Computed values

Task: estimate the PBE+U result for Na6CuCrF12 [R-3, rhombohedral].
Answer: volume 13.9 Å³/atom

Task: estimate the r²SCAN result for CsKPtCl3Br3 [R3m, rhombohedral].
Answer: volume 31.0 Å³/atom